## cubic YTaAl4 (No. 216), at the lattice parameters of ScTaAl4
DFT-PBEsol results
density of electronic states g(E) within roughly 0.2 eV on either side of the Fermi level: 0.310 states/eV per atom

## tetragonal HfCuSi2 (No. 129), (001) in-plane biaxial strain of -2.4%
DFT-r2SCAN results
density of electronic states g(E) within roughly 0.2 eV on either side of the Fermi level: 0.325 states/eV per atom
total energy per atom referenced to zero strain: 14.37 meV atom⁻¹
average in-plane stress (tensile positive): -6.739 GPa

## rhombohedral La4Mg3Ga (No. 166), at p = 2 GPa
DFT-HSE06 results
density of electronic states g(E) within roughly 0.2 eV on either side of the Fermi level: 0.835 states/eV per atom

## orthorhombic Cu2HgSnSe2Te2 (No. 42)
optB88-vdW results
density of electronic states g(E) within roughly 0.2 eV on either side of the Fermi level: 0.135 states/eV per atom
isotropic shear modulus μ (Hill approximation): 15.75 GPa
E_VRH: 42.35 GPa
Poisson's ratio (Voigt–Reuss–Hill average): 0.345
polycrystalline longitudinal elastic wave velocity vl: 3.293 km/s
transverse wave speed cT in a polycrystalline solid: 1.603 km/s

## Y2AgSn (Amm2)
HSE03 results
density of electronic states g(E) within roughly 0.2 eV on either side of the Fermi level: 0.586 states/eV per atom
mean magnitude of the group velocity on the Fermi surface: 3.201 10⁵ m/s

## tetragonal Zr2RhAu (No. 123)
PBEsol+SOC results
density of electronic states g(E) within roughly 0.2 eV on either side of the Fermi level: 0.957 states/eV per atom
mean magnitude of the group velocity on the Fermi surface: 4.618 10⁵ m/s

## rhombohedral BaZn2Ni (No. 166)
r2SCAN+rVV10+SOC results
density of electronic states g(E) within roughly 0.2 eV on either side of the Fermi level: 0.627 states/eV per atom
mean magnitude of the group velocity on the Fermi surface: 4.710 10⁵ m/s

## monoclinic VSn2Se4Te2 (No. 12)
TPSS results
remark: not the ground state
density of electronic states g(E) within roughly 0.2 eV on either side of the Fermi level: 0.641 states/eV per atom
near-EF spin polarization: 30.24 %
largest local magnetic moment (spin contribution): 1.549 μ_B